First-principles data

Task: estimate the transition-state theory on r²SCAN+rVV10 with PBEsol's prefactor result for a lone Ta adatom at a square-microfaceted A step on Pt(111) (remark: this method missed its lab check on barriers; the adatom is metastable, as it's lower once it enters or rearranges the surface; the slab's magnetism may be an artefact).
Answer: single-path rate of terrace migration by hopping at 25 °C 2.2e+10 s⁻¹ and single-path rate of terrace migration by hopping at 100 °C 5.8e+10 s⁻¹

Q: What does RPBE//rev-vdW-DF2 give for the reaction Ni(iPr-dad)2(g) + 2 (CH3)3CNH2(g) → Ni(s) + 6 CH3CH(CH3)NCH2(g) (iPr-dad: 1,4-diisopropyl-1,4-diazabutadiene) (remark: this method missed its lab check, putting depositions too far uphill)?
A: The electronic contribution to the reaction energy is 2.31 eV, the free energy of reaction, ΔGr, at 200 °C and a partial pressure of 1 bar for each gas is -0.88 eV, the free energy of reaction, ΔGr, at 300 °C and a partial pressure of 1 bar for each gas is -1.47 eV and the free energy of reaction, ΔGr, at 400 °C and a partial pressure of 1 bar for each gas is -2.05 eV.

Q: What does DFT-PBEsol give for polar orthorhombic (Pca21) ZrO₂ with Ge on 3.12% of the cation sites and Sn on 3.12% of the cation sites (zero external stress, single Zr₃₀GeSnO₆₄ SQS cell, concerted ferroelectric switching via tetragonal geometry) (remark: the same calculation in r2SCAN+rVV10 missed its lab check; real films switch at far lower fields)?
A: The forward intrinsic coercive field (maximum-slope estimate from the switching path) is 7.6 MV/cm and the Ec (intrinsic, max. path slope, backward) is 8.4 MV/cm.

Q: What does DFT-HSE06 give for Sc on Hf's site next to Ta on Hf's site in HfZrO4 (space group Pc) (polar orthorhombic phase, Hf and Zr in alternate (001) planes, charge +1, spin 1/2, about C1 symmetry, nucleus: O with 2 Zr at 2.04 to 2.15 Å and 1 Hf at 2.15 Å, 2.76 Å from the atom with the most spin)?
A: The principal component of A(¹⁷O) with the smallest absolute value is -0.63 MHz, the ¹⁷O A-tensor eigenvalue of intermediate magnitude is -0.73 MHz, the oxygen-17 hyperfine interaction tensor eigenvalue farthest from zero is -14.1 MHz and the core spin-polarisation contribution to A_iso(¹⁷O) is 3.54 MHz.

Task: estimate the HSE06-D3(BJ)//r²SCAN+rVV10 result for the reaction Si-H* + Zr(NMe2)4 → Si-Zr(NMe2)3* + HNMe2 (ligand exchange on a hydrogen-ended surface) on silicon (111) surface with one Si–H bond per top-layer atom (computational cell spanning 1.15 nm^2) (remark: its k-points omit Γ, so the gap may be too wide).
Answer: computed HOMO–LUMO gap of the thin slab before reaction (including surface states) 1.85 eV, E_HOMO (slab, vs. vacuum, before reaction) -5.28 eV, vacuum-referenced LUMO level of the slab prior to the reaction -3.43 eV, computed transition-state bandgap of the thin slab with surface states included 1.84 eV, computed band gap of the thin slab after the reaction step (surface states included, any gas-phase product removed) 1.84 eV and vacuum-aligned highest occupied eigenvalue of the slab in the final state without any gas-phase product -4.25 eV

Q: What does DFT-HSE06 give for Ga_Si near the Si₃N₄/GaN heterointerface on the polar faces (1.7 Å into amorphous Si₃N₄ from interface 1 (Ga face, (0001), of GaN), site bonded to 4 N) (remark: one site in one model; the glass itself may hold the carrier; this method missed its lab check)?
A: The trap energy ET − EV for the 0/-1 transition, with respect to the GaN valence band is 0.81 eV, the (0/-1) charge transition level below the CBM of GaN is 2.40 eV, the trap energy ET − EV for the 0/-1 transition, with respect to the a-Si₃N₄ valence band is 0.33 eV and the EC − Et (0/-1, a-Si₃N₄) is 4.11 eV.

Task: estimate the DD-PBE0 on HSE06 geometries result for W on Ga's site in zinc-blende GaAs (space group F-43m) (charge 0, spin 1/2, about D2d symmetry, nucleus: As with 4 Ga at 2.45 to 2.46 Å, 4.71 Å from the atom with the most spin, mean of 8 alike) (remark: the ground state is unsure; the isotropic part lacks core polarization).
Answer: A_iso(⁷⁵As) 0.64 MHz and ⁷⁵As anisotropic hyperfine constant b (A∥ = a + 2b) 1.17 MHz

Task: estimate the r²SCAN ΔSCF on HSE06 geometries result for an O atom (bonded to 4 Hf at 2.14 to 2.27 Å; 2.4 Å from the defect's centre; 5.1 Å into the monoclinic HfO2 from the interface) at an O vacancy (charge 0; 5.9 Å into the monoclinic HfO2 from the interface) in a stack of m-HfO₂(001)/a-SiO₂ heterostructure (remark: atoms' shifts narrowly missed their lab check; one small model of the interface).
Answer: O 1s BE shift vs. the same atom without the defect 0.11 eV